When CdZnO₂ [P3m1] (-0.75% (101̄0) biaxial strain) is calculated with SevenNet-l3i5 (machine-learned potential), the volume per atom is 15 A^3/atom.

We ran DFT-PBEsol on AuAgCu2In2 [P-6m2] and found that its volume per atom is 17 A^3/atom.

When CaHoMn₂O₆ [Pmn2₁] is calculated with PBE+U, the volume per atom is 11 A^3/atom.

When In₃N₂As [P3m1] is calculated with DFT-PBE, the volume per atom is 20 A^3/atom.